First-principles data

With r2SCAN+rVV10, we obtain for polar orthorhombic (Pca21) HfO$_{2}$ with Ca on 3.12% of the cation sites and compensating vacancies on 1.56% of the O sites ((001) film, -1% biaxial strain, one Hf$_{31}$CaO$_{63}$ SQS) (remark: not checked against measurements) an average low-frequency dielectric constant at constant strain of 20.1, an out-of-plane static relative permittivity of the film, strain-clamped of 21.3, a mean optical dielectric constant of 4.68, an ε$_{aa}$(0) at fixed strain, a being the long axis of 18.0, a low-frequency dielectric constant along [010], clamped cell of 21.0 and a static k value along the polar c axis at fixed strain of 21.3. With ωB97M-V//ωB97X-D3(BJ), we obtain for formation of the Cl⁺ fragment ion from gaseous BiCl$_{2}$⁺ by neutral loss of BiCl (remark: not checked against measurements) an E$_{diss}$ at 0 K of 7.36 eV. Calculations on Ti_S defect in a free-standing 1T-SnS$_{2}$ monolayer with rev-vdW-DF2 (remark: the same atoms are lower as another defect; such values missed their lab check) yield a (0/-) charge transition level above the VBM of 1.59 eV, a (0/-) charge transition level below the CBM of -0.11 eV and a CTL (0/-1) w.r.t. vacuum of -5.35 eV. Calculations on NEt3 adsorbed on β-Si3N4(0001) with 6.0 NH2 and 6.0 NH per nm² (coverage 0.67 × 10¹⁴ cm⁻², molecular state) with r2SCAN+rVV10 (remark: not checked against measurements) yield an adsorption energy (negative if bound) of -0.57 eV.